| Crystal | Space group | Theory | net magnetization [μB per atom] |
|---|---|---|---|
| Li2IrTlH6 | R-3 | r2SCAN+rVV10 | 0.00 |